First-principles data

## ordered Hf0.5Zr0.5Se1.5Te0.5 [No. 6]
DFT (LDA) results
calculated energy separation between the highest filled and lowest empty states: 0.000 eV

## In7Te10 [R32], Fe substituting for In (site 1 of 3), 1 in 14
PBE0 results
calculated energy separation between the highest filled and lowest empty states: 1.259 eV
net magnetic moment of the simulation cell (spin only): 5 μ_B
largest atomic spin magnetic moment: 3.687 μ_B

## In6N2P3As [No. 8]
mBEEF results
calculated energy separation between the highest filled and lowest empty states: 0.000 eV

## LiSr2CuO4 [P4/mmm], neutral Cu vacancy, 32-atom cell
PBE0-1/3 results
calculated energy separation between the highest filled and lowest empty states: 2.098 eV
net magnetic moment of the simulation cell (spin only): 3 μ_B
largest atomic spin magnetic moment: 0.599 μ_B